{"compound": "W3Zn2CdIn6", "space_group": "Fmmm", "method": "WC", "average DOS within approximately ±0.4 eV of the Fermi level [states/eV per atom]": 0.302}
{"compound": "monoclinic TeBr3", "space_group": "Cm, #8", "system": "under 2 GPa", "method": "HSE06+D3", "calculated minimum direct energy gap [eV]": 2.948}
{"compound": "tetragonal Nb3Pd", "space_group": "P4/mmm, #123", "method": "r2SCAN meta-GGA", "remark": "doubtful", "average DOS within approximately ±0.2 eV of the Fermi level [states/eV per atom]": 0.984}
{"compound": "Ca8N2Bi2TeSe", "space_group": "Amm2", "method": "MACE-MPA-0 (machine-learned potential)", "formation energy [eV per atom]": -1.22}
{"compound": "orthorhombic WTiO4", "space_group": "Imm2, #44", "method": "r2SCAN meta-GGA", "average DOS within approximately ±0.2 eV of the Fermi level [states/eV per atom]": 0.285}
{"compound": "monoclinic LiO", "space_group": "C2/m, #12", "method": "DFT (PBEsol)", "softest optical mode frequency at q = 0 (negative if unstable) [cm^-1]": 216.0, "direction-averaged lattice contribution to the thermal conductivity at room temperature [W/m·K]": 11.82, "isotopically pure lattice thermal conductivity κ_pure at room temperature, averaged over x, y and z [W/m·K]": 11.91}
{"compound": "triclinic AsPO2F6", "space_group": "P-1, #2", "system": "under 4 GPa", "method": "PBE0-1/3", "calculated minimum direct energy gap [eV]": 9.148}
{"compound": "tetragonal ZrIr2Zn", "space_group": "P4/mmm, #123", "method": "DFT (PBEsol)", "bulk modulus [GPa]": 226}